Formula, Symmetry, System, Functional, Remark, Result
α-quartz germanium dioxide, P3121, point defect C_i, DD-RSH-CAM, -, nearest-neighbor C-O distance (charge state +4) 1.25 Å; nearest-neighbor C-O distance (charge state +2) 1.09 Å; nearest-neighbor C-O distance (charge state 0) 1.18 Å
monoclinic hafnium oxide, P21/c, point defect C_Hf, HSE06, this charge state isn't settled, nearest-neighbor C-O distance (charge state +3) 1.27 Å; carbon displacement from the lattice site in the +3 charge state 1.35 Å; nearest-neighbor C-O distance (charge state +2) 1.27 Å; carbon displacement from the lattice site in the +2 charge state 1.32 Å; nearest-neighbor C-O distance (charge state +1) 1.27 Å; carbon displacement from the lattice site in the +1 charge state 1.30 Å
hexagonal lanthanum oxide, -, "point defect C_O, at the 1a Wyckoff position with 6 La + 6 O neighbours, average distance 2.94 Å", r²SCAN, -, nearest-neighbor C-O distance (charge state +6) 1.29 Å; carbon displacement from the lattice site in the +6 charge state 0.78 Å; nearest-neighbor C-O distance (charge state +4) 1.31 Å; carbon displacement from the lattice site in the +4 charge state 0.39 Å; nearest-neighbor C-O distance (charge state +2) 1.32 Å; carbon displacement from the lattice site in the +2 charge state 0.05 Å
tetragonal perovskite barium titanate, -, point defect C_Ti, DD-RSH-CAM, the perfect host is probably unstable at 0 K; this charge state isn't settled, nearest-neighbor C-O distance (charge state +4) 1.27 Å; carbon displacement from the lattice site in the +4 charge state 1.03 Å; nearest-neighbor C-O distance (charge state +3) 1.27 Å; carbon displacement from the lattice site in the +3 charge state 0.97 Å; nearest-neighbor C-O distance (charge state 0) 1.27 Å; carbon displacement from the lattice site in the 0 charge state 0.93 Å
LiNbO3-type lithium tantalate, -, point defect C_Ta, HSE06, -, nearest-neighbor C-O distance (charge state +3) 1.28 Å; carbon displacement from the lattice site in the +3 charge state 1.15 Å; nearest-neighbor C-O distance (charge state -1) 1.29 Å; carbon displacement from the lattice site in the -1 charge state 1.10 Å
α-alumina, R-3c, point defect C_Al, HSE06, this charge state isn't settled, nearest-neighbor C-O distance (charge state +1) 1.30 Å; carbon displacement from the lattice site in the +1 charge state 0.83 Å; nearest-neighbor C-O distance (charge state 0) 1.40 Å; carbon displacement from the lattice site in the 0 charge state 0.64 Å; nearest-neighbor C-O distance (charge state -2) 1.17 Å; carbon displacement from the lattice site in the -2 charge state 1.72 Å
cubic yttrium oxide, -, point defect C_O, DD-RSH-CAM, -, nearest-neighbor C-O distance (charge state +4) 1.29 Å; carbon displacement from the lattice site in the +4 charge state 2.22 Å; nearest-neighbor C-O distance (charge state +2) 1.33 Å; carbon displacement from the lattice site in the +2 charge state 1.23 Å; nearest-neighbor C-Y distance (charge state 0) 2.33 Å; carbon displacement from the lattice site in the 0 charge state 0.18 Å
ferroelectric orthorhombic zirconia, -, "point defect C_O, at the 4a Wyckoff position with 3 Zr + 1 O neighbours, average distance 2.23 Å", HSE06, -, nearest-neighbor C-O distance (charge state +4) 1.29 Å; carbon displacement from the lattice site in the +4 charge state 1.81 Å; nearest-neighbor C-O distance (charge state +3) 1.37 Å; carbon displacement from the lattice site in the +3 charge state 1.59 Å; nearest-neighbor C-O distance (charge state +2) 1.44 Å; carbon displacement from the lattice site in the +2 charge state 1.59 Å
cubic Sc2O3, Ia-3, C on O's site, DD-RSH-CAM, this charge state isn't settled, nearest-neighbor C-O distance (charge state +4) 1.28 Å; carbon displacement from the lattice site in the +4 charge state 2.04 Å; nearest-neighbor C-O distance (charge state +2) 1.33 Å; carbon displacement from the lattice site in the +2 charge state 0.96 Å; nearest-neighbor C-O distance (charge state +1) 1.44 Å; carbon displacement from the lattice site in the +1 charge state 0.79 Å
tetragonal lead titanate, -, point defect C_Ti, DD-RSH-CAM, -, nearest-neighbor C-O distance (charge state +2) 1.23 Å; carbon displacement from the lattice site in the +2 charge state 1.06 Å; nearest-neighbor C-O distance (charge state 0) 1.23 Å; carbon displacement from the lattice site in the 0 charge state 1.06 Å; nearest-neighbor C-O distance (charge state -2) 1.14 Å; carbon displacement from the lattice site in the -2 charge state 0.35 Å
HZO, P21, "point defect C_O, ordered alloy, Wyckoff position 2a, neighbors: 2 Zr + 2 Hf + 4 O, mean distance 2.38 Å", HSE06, this charge state isn't settled, nearest-neighbor C-O distance (charge state +1) 1.42 Å; carbon displacement from the lattice site in the +1 charge state 0.45 Å; nearest-neighbor C-Zr distance (charge state -2) 2.06 Å; carbon displacement from the lattice site in the -2 charge state 0.04 Å
inverse spinel zinc orthostannate, P4122, "point defect C_Zn, at the 4a Wyckoff position with 6 O nearest neighbours, average distance 2.13 Å", r²SCAN, this charge state isn't settled, nearest-neighbor C-O distance (charge state +1) 1.27 Å; carbon displacement from the lattice site in the +1 charge state 1.14 Å
WO3, P21/c, "C on O's site, on the 4e site with 2 W neighbours at a mean 1.97 Å", r²SCAN, -, nearest-neighbor C-O distance (charge state +6) 1.28 Å; carbon displacement from the lattice site in the +6 charge state 2.54 Å; nearest-neighbor C-O distance (charge state +5) 1.28 Å; carbon displacement from the lattice site in the +5 charge state 2.55 Å
normal spinel magnesium aluminate, -, point defect C_Mg, DD-RSH-CAM, -, nearest-neighbor C-O distance (charge state +2) 1.28 Å; carbon displacement from the lattice site in the +2 charge state 0.71 Å; nearest-neighbor C-O distance (charge state 0) 1.32 Å; carbon displacement from the lattice site in the 0 charge state 1.29 Å; nearest-neighbor C-O distance (charge state -1) 1.20 Å; carbon displacement from the lattice site in the -1 charge state 1.50 Å
ferroelectric lithium niobate, R3c, point defect C_i, DD-RSH-CAM, this charge state isn't settled, nearest-neighbor C-O distance (charge state +4) 1.26 Å; nearest-neighbor C-O distance (charge state +3) 1.27 Å; nearest-neighbor C-O distance (charge state 0) 1.39 Å